Simulation summary

## wurtzite GaN [P6_3mc], nitrogen-site sulfur next to gallium-site lithium, charge +1, spin 1, about Cs symmetry, nucleus: Ga with 4 N at 1.93 to 1.94 Å, 1.94 Å from the atom with the most spin, mean of 4 alike
DD-PBE0 on HSE06 geometries results
⁶⁹Ga nuclear quadrupole coupling eQV_zz/h: 11.5 MHz
Voronoi spin population of the atom: -0.006 electrons

## monoclinic Ga2O3, gallium-site zinc next to gallium-site hafnium, charge +1, spin 1/2, on the Ga site with 4 O at a mean 1.84 Å and the Ga site with 6 O at a mean 2.00 Å, about C1 symmetry, nucleus: Ga with 6 O at 1.92 to 2.06 Å, 2.02 Å from the atom with the most spin
DD-PBE0 on HSE06 geometries results
remark: the sign means little, as η is near 1
⁶⁹Ga nuclear quadrupole coupling eQV_zz/h: 10.1 MHz